Calculated properties

crystal, space group, system, functional, remark, result
F occupying the oxygen site in amorphous 1:1:4 In-Ga-Zn oxide, -, "O position with first-shell Ga at 1.85, 1.85 Å and Zn at 1.92 Å in the undefected host, EF at the CB minimum, (1/2)F₂ and (1/2)O₂ as energy references", r2SCAN, a learned potential made the glass; not checked against measurements; one site in one model, formation energy (charge +1) -0.57 eV
Cu_4/F-TiN(111) (full F layer on the next N sites), -, most stable three-dimensional or standing geometry, r2SCAN+rVV10, an idealized termination, shortest Cu-Cu distance within the cluster 2.23 Å; shortest distance to a surface F atom 2.04 Å; net Bader charge on the cluster 0.18 e; net Hirshfeld spin moment on the cluster 0.0 μB; adhesion energy against the free cluster frozen in this shape (positive if bound) 0.76 eV
2H-WS2, P63/mmc, "interstitial Ag, in the growth that favours it most, with chemical potentials relative to the elements of 0 eV for Ag", r2SCAN+rVV10 with HSE06 band edges, a lower state may be missing; not checked against measurements, formation energy with Fermi level at valence band top (charge +1) 1.34 eV; formation energy with Fermi level at valence band top (charge 0) 2.82 eV; formation energy with Fermi level in mid gap 2.13 eV
"surface-bound SiI₂CH₃ on (210)-oriented TiSi (silicon termination, axial lengths b < c < a)", -, -, r2SCAN+rVV10//rev-vdW-DF2, "the same calculation in rev-vdW-DF2 missed its lab check; some starts fell apart, so it may be short-lived", "formation energy (against CH4(g), SiH4(g), HI(g) and H2(g)) -3.14 eV"
a-Si₃N₄ surface bearing 4.3 NH₂ groups and 4.3 NH groups per nm², -, "dicarbonyl(cyclopentadienyl)cobalt adsorbed, A = 1.16 nm² per cell", r2SCAN+rVV10, one patch of a glass that a learned potential made; the slab has a lower form, shortest distance from the molecule's Co to the surface's H 2.69 Å; net Bader charge of the adsorbed molecule -0.01 e
zinc–molybdenum neutral-atom pair in isolation, -, "zero of energy at infinitely separated atoms, lowest electronic state obtained", scalar-relativistic ωB97M-V, not checked against measurements, interaction energy (0.3 Å apart) 8049.6 eV; interaction energy (0.35 Å apart) 5420.0 eV; interaction energy (0.4 Å apart) 3753.7 eV; interaction energy (0.45 Å apart) 2679.1 eV; interaction energy (0.5 Å apart) 1973.3 eV; interaction energy (0.6 Å apart) 1057.8 eV
a-InGaZnO₄ with 6.9 OH/nm², -, "reaction O-SnMe(NMe2)2* + H2O → O-SnMe(NMe2)(OH)* + HNMe2 (co-reactant's ligand exchange; following O-H* + SnMe(NMe2)3 → O-SnMe(NMe2)2* + HNMe2; the grafted Sn is bonded to two O of the surface), A = 1.16 nm² per surface cell", r2SCAN+rVV10, not checked against measurements; one patch of a glass that a learned potential made, "adsorption energy before reaction (negative if bound) -0.95 eV; reaction energy (from the separated reactants to the separated products) -0.33 eV; reaction energy (from the separated reactants to the separated products, at the best site found) -0.51 eV; reaction energy (from the separated reactants to the adsorbed products, before desorption) -0.91 eV; desorption energy of the gaseous product 0.58 eV"
gas-phase bond fission of SiF₃(NH₃) yielding SiF₂(NH₃) + F, -, -, CCSD(T)//ωB97X-D3(BJ), not checked against measurements, bond dissociation energy at 0 K 4.28 eV
tetragonal (P42/nmc) HfO2 with Cd on 9.38% of the cation sites and compensating vacancies on 4.69% of the O sites, -, "stress-free, one quasi-random Hf29Cd3O61 cell", LDA, "not checked against measurements; the tetragonal cell is distorted, and is tetragonal only on average", shortest edge of the pseudocubic cell 5.039 Å; middle edge of the pseudocubic cell 5.043 Å; longest edge of the pseudocubic cell 5.080 Å
dried a-SiO₂ slab with a free OH coverage of 1.4 nm⁻² and strained Si exposed at the surface, -, "C atom (in C2H5O; bonded to 2 H, O and C) of reacted Si(OEt)4 (split into C6H15O3Si (on O) and C2H5O (on Si)), adsorbed at a surface density of 0.69 × 10¹⁴ per cm²", PBEsol ΔSCF on r2SCAN+rVV10 geometries, "not checked against measurements; one small patch, and a learned potential made the glass; the surface is metastable, as it has a lower form; other products may be lower", "core-level C 1s binding-energy shift (relative to C bonded to 2 H, O and C in gaseous Si(OEt)4) 0.18 eV"
the reaction Ir(cod)Cp(g) + 35/4 CH3OH(g) → Ir(s) + 35/4 CO(g) + 13 CH4(g), -, "cod: 1,5-cyclooctadiene", rev-vdW-DF2, "this method missed its lab check, putting depositions too far uphill", electronic reaction energy -0.53 eV; reaction free energy with each gas at 1 bar (200 °C) -10.06 eV; reaction free energy with each gas at 1 bar (300 °C) -11.77 eV; reaction free energy with each gas at 1 bar (400 °C) -13.46 eV
aqueous cleavage of the Si-Si bond of SiH(OSiH3)(SiH3)-SiH3 (a cluster model of silicon's native oxide) by HF, -, "3 extra explicit H2O, [etchant] = 1 M, associative pathway", ωB97M-V/SMD//B3LYP-D4, this method missed its lab check, "Gibbs energy of the reactant complex relative to the separated reactants (25 °C) 31.3 kJ/mol; Gibbs energy of the first transition state relative to the separated reactants (Si-F forms and 2 H transfers, 25 °C) 52.4 kJ/mol; Gibbs energy of the intermediate relative to the separated reactants (adduct, 25 °C) 43.6 kJ/mol; Gibbs energy of the second transition state relative to the separated reactants (Si-Si breaks and 2 H transfers, 25 °C) 86.4 kJ/mol; Gibbs energy of the product complex relative to the separated reactants (25 °C) -84.2 kJ/mol"